DFT results

| formula | symmetry | system | functional | E_vac − E_F [eV] |
|---|---|---|---|---|
| hexagonal ordered Nb2CSi0.5Ge0.5(11-20) surface | P-6m2 | 6.4-Å-thick slab | HSE06 | 3.98 |